* hexagonal perovskite barium nickel trioxide, Fe(Ni), substitution level 1/6: OFR2 (remark: doubtful: it includes the strain energy of another functional's geometry) substitutional energy -1.2 eV
* HfCrP in #62: PBEsol a-axis length 6.301 angstrom, lattice parameter b 3.578 angstrom, lattice constant c 7.463 angstrom, volumetric mass density 10.32 g/cm^3, mean nearest-neighbor separation 2.445 angstrom, shortest interatomic distance d_min 2.361 angstrom
* PbCdBr2I2 in #12, neutral V(Pb), 36-atom simulation cell, with respect to the elemental phases: MACE-MPA-0+D3(BJ) (machine-learned potential) formation energy E_f 2.8 eV
* IrRh3Co4Al8 in #123: r2SCAN (remark: doubtful) volumetric mass density 7.949 g/cm^3, mean nearest-neighbor separation 2.512 angstrom, a-axis length 5.841 angstrom, lattice constant c 5.832 angstrom, average bond length from Rh to its 8 closest atoms 2.539 angstrom, average bond length from Ir to its 8 closest atoms 2.552 angstrom